SevenNet-0 (machine-learned potential) gives Gd substituting for Ti (site 2 of 2) in D024 TiPd3 in P63/mmc (1 in 12) a substitution energy of -0.6 eV.
HSE06 gives arsenic substituting for sulfur (As_{S}) (site 3 of 4) in ordered Hg0.25Zn0.75S in Pm, #6 (substituted fraction x = 1/16) (remark: doubtful: it includes the strain energy of another functional's geometry) a substitution energy of 2.9 eV.
PBEsol predicts that zinc substituting for indium (Zn_{In}) (site 2 of 5) in In5Al2P7 in P1, #1 (substituted fraction x = 1/10) has a substitution energy of 0.6 eV.
PBEsol gives selenium substituting for oxygen (Se_{O}) (site 1 of 3) in ZnSiO3 in Ibam, #72 (substituted fraction x = 1/24) a substitution energy of 3.4 eV.
r²SCAN gives V substituting for Ti (3-fold site) in Ti4W4C5 in R3m (1 in 8) a substitution energy of 0.8 eV.
HSE06 predicts that In substituting for Ge (next to 3 Ir and 6 Mg) in MgIrGe in P-62m (1 in 9) (remark: doubtful: it includes the strain energy of another functional's geometry) has a substitution energy of 1.2 eV.
SCAN+rVV10 predicts that Te substituting for Ni in Ni2SiO4 in Fd-3m (1 in 8) (remark: doubtful: it includes the strain energy of another functional's geometry) has a substitution energy of 5.5 eV.
r²SCAN+rVV10 predicts that oxygen substituting for nitrogen (O_{N}) in La2NiN2 in I4/mmm, #139 (substituted fraction x = 1/10) has a substitution energy of -3.2 eV.
PBEsol gives cadmium substituting for vanadium (Cd_{V}) in CV2 in P-3m1, #164 (substituted fraction x = 1/18) a substitution energy of 3.7 eV.
HSE06 predicts that Si substituting for C in Cr23C6 in Fm-3m (1 in 6) (remark: doubtful: it includes the strain energy of another functional's geometry) has a substitution energy of 1.9 eV.
r²SCAN gives hydrogen substituting for oxygen (H_{O}) (4-fold site) in orthorhombic perovskite LaYO3 (substituted fraction x = 1/24) a substitution energy of 6.2 eV.
HSE06 predicts that Pd substituting for Pt in CoPt3 in Pm-3m (1 in 24) has a substitution energy of 0.2 eV.
PBEsol predicts that iodine substituting for tellurium (I_{Te}) (site 2 of 4) in CdHg2Te3 in Pmm2, #25 (substituted fraction x = 1/12) (remark: doubtful) has a substitution energy of 0.0 eV.
r²SCAN gives silver substituting for palladium (Ag_{Pd}) in Sr2PdNiAs4 in Pm, #6 (substituted fraction x = 1/4) (remark: doubtful: it includes the strain energy of another functional's geometry) a substitution energy of 1.2 eV.
PET-OMat-S+D3(BJ) (machine-learned potential) gives silicon substituting for tin (Si_{Sn}) in ordered chalcopyrite ZnSnP2 (substituted fraction x = 1/8) a substitution energy of -0.3 eV.
r²SCAN+D3(BJ)-ATM gives P substituting for S (site 5 of 6) in HgZn5S6 in P3m1 (1 in 24) a substitution energy of 2.5 eV.